Within DFT (LDA), CrNi2PtN (P4/mmm) (remark: doubtful: it includes the strain energy of another functional's geometry) is found to have an energy of mixing from Ni3PtN and Cr3PtN in the Pm-3m structure of 17.07 meV/atom.